{"compound": "supported Fe_6 cluster on NH2- and NH-covered β-Si3N4(10-10) (4.5 and 4.5 per nm², respectively)", "system": "lowest-energy isomer identified, without surface reaction", "method": "PBEsol", "remark": "the same calculation in r2SCAN+rVV10 missed its lab check; rests on an intact structure that is metastable against reacting with the surface", "reaction energy for dissociation into adsorbed fragments of 4 and 2 atoms [eV]": 3.78, "reaction energy for dissociation into adsorbed fragments of 3 and 3 atoms [eV]": 3.51}